Computed values

## (11-21)-oriented GeOsZr surface in No. 189
r2SCAN meta-GGA results
remark: on the OsGe side of (11−21), next to Zr
ΔE‡_diss(H₂*, r²SCAN): 0.15 eV
r2SCAN transition-state energy for H₂ dissociation: -0.10 eV

## (001)-oriented GeO₄Zr surface in No. 88
r2SCAN meta-GGA results
remark: on (001), next to O and Zr
ΔE‡_diss(H₂*, r²SCAN): 0.94 eV
dissociative adsorption barrier of gas-phase H₂ (r2SCAN): 0.853 eV
r2SCAN dissociative adsorption energy of H₂ (adjacent fragments): 0.81 eV
r2SCAN transition-state energy for H₂ dissociation: 0.85 eV

## (111)-oriented BePu₂Si₃ surface in No. 69
r2SCAN meta-GGA results
remark: on (111), next to Pu
ΔE‡_diss(H₂*, r²SCAN): 0.09 eV
r2SCAN transition-state energy for H₂ dissociation: -0.10 eV

## (010)-oriented Cu₂GeHgS₃Se surface in No. 8
r2SCAN meta-GGA results
remark: on (010), next to Hg and S
ΔE‡_diss(H₂*, r²SCAN): 0.82 eV
dissociative adsorption barrier of gas-phase H₂ (r2SCAN): 0.764 eV
r2SCAN transition-state energy for H₂ dissociation: 0.76 eV

## (101)-oriented Be₁₂Mo surface in No. 139
r2SCAN meta-GGA results
remark: on the first side of (101), next to Mo
ΔE‡_diss(H₂*, r²SCAN): 0.02 eV

## NaAlO2 in Pna21, (100) surface
r2SCAN meta-GGA results
remark: on (100), nearest to Na and O
ΔE‡_diss(H₂*, r²SCAN): 0.34 eV
dissociative adsorption barrier of gas-phase H₂ (r2SCAN): 0.22 eV
r2SCAN dissociative adsorption energy of H₂ (adjacent fragments): 0.17 eV
r2SCAN transition-state energy for H₂ dissociation: 0.22 eV

## Sc6Zr2N in C2/c, (010) surface
r2SCAN meta-GGA results
remark: on (010), next to Sc
ΔE‡_diss(H₂*, r²SCAN): 0.07 eV
r2SCAN transition-state energy for H₂ dissociation: -0.07 eV

## (10-10)-oriented AgGeLa₃S₇ surface in No. 173
r2SCAN meta-GGA results
remark: on (10−10), next to La and S
ΔE‡_diss(H₂*, r²SCAN): 0.87 eV
dissociative adsorption barrier of gas-phase H₂ (r2SCAN): 0.726 eV
r2SCAN dissociative adsorption energy of H₂ (adjacent fragments): 0.64 eV
r2SCAN transition-state energy for H₂ dissociation: 0.73 eV